{"formula": "Ni2Al3", "sg": "#164", "case": "off-center substitutional F at the Al site, Al site with multiplicity 1 and Wyckoff letter a", "xc": "PBEsol", "remark": "not checked against measurements; a lower pair with a displaced host atom isn't counted; only metastable, as the same atoms are lower as a pair", "formation energy above that of the most favorable F site, at the Ni-rich extreme where the formation energy of a native defect falls to zero [eV]": 2.89}
{"formula": "Al3Zr", "sg": "#139", "case": "Zr vacancy complexed with a F interstitial defect, D0_23 structure", "xc": "PBEsol", "remark": "not checked against measurements", "formation energy above that of the most favorable F site, at the Al-rich extreme where the formation energy of a native defect falls to zero [eV]": 0.00, "formation energy above that of the most favorable F site, at the Zr-rich extreme where the formation energy of a native defect falls to zero [eV]": 1.38, "ΔEf relative to the most stable F site (midpoint chemical potentials) [eV]": 0.08}